Computed values

crystal  system  method  result
gaseous Co(OAc)⁻  quartet, rearranged, anion of: (acetato)cobalt  ωB97X-D3(BJ)  zero-point vibrational energy 1.364 eV; lowest harmonic frequency 58 1/cm; maximum harmonic vibrational wavenumber 3156 1/cm
gaseous SiH3(CH2SiMe3)  name: (trimethylsilylmethyl)silane  ωB97X-D3(BJ)  zero-point vibrational energy 4.468 eV